DFT results

Mg₂GeO₄ (Imma) | DFT (r2SCAN) | rms displacement of O along the a axis at 298 K 0.069 angstrom | rms displacement of O along the b axis at 298 K 0.066 angstrom | O c-axis RMS displacement at 298 K 0.065 angstrom